Simulation summary

PET-MAD (a learned potential) predicts that a Σ13(510) grain boundary in Cu with a vacancy at the loose site and substitutional S at the tight site has a GB segregation energy E$_{seg}$ per defect of -0.361 eV and a GB expansion e$_{GB}$ of 1.06 Å. PET-MAD (a learned potential) gives a (10-11) grain boundary in Ru with C in hole 2 and C for its tight atom a GB segregation energy E$_{seg}$ per defect of -0.119 eV and a GB expansion e$_{GB}$ of 0.984 Å. PET-MAD (a learned potential) gives the Ru (10-13) grain boundary (structure 2) with substitutional S at both the loose site and the tight site a GB segregation energy E$_{seg}$ per defect of -0.827 eV, a grain boundary formation energy of -0.273 J/m² and a GB expansion e$_{GB}$ of 1.29 Å. PET-MAD (a learned potential, grain ang: 16, relaxed ang: 12) gives the ruthenium (20-21) grain boundary co-doped with oxygen (interstitial site 1 and the loose substitutional site) and carbon (interstitial site 3) a GB segregation energy E$_{seg}$ per defect of -1.17 eV and a GB expansion e$_{GB}$ of 1.13 Å. PET-MAD (a learned potential) predicts that a Σ5(310) grain boundary in Mo with S in hole 1 has a GB segregation energy E$_{seg}$ per defect of -2.58 eV, a grain boundary formation energy of -0.993 J/m² and a GB expansion e$_{GB}$ of 0.748 Å. r2SCAN gives a Σ3 twist (110) grain boundary in Cu, second form, with its roomy atom taken out, in a 2-fold cell a GB segregation energy E$_{seg}$ per defect of -0.231 eV, a grain boundary formation energy of 1.12 J/m², a GB expansion e$_{GB}$ of 0.349 Å and a specific resistance γ$_{R}$ of 0.1879 fΩ m². PET-MAD (a learned potential) gives a Σ11(113) grain boundary in Cu with C in hole 1 and C in hole 3, in a 2-fold cell a GB segregation energy E$_{seg}$ per defect of -0.657 eV, a grain boundary formation energy of -0.647 J/m² and a GB expansion e$_{GB}$ of 0.781 Å. PET-MAD (a learned potential) gives a Σ5(310) grain boundary in Mo with O at interstitial site 1, C at interstitial site 3 and substitutional C at the tight site a GB segregation energy E$_{seg}$ per defect of -1.75 eV and a GB expansion e$_{GB}$ of 1.27 Å.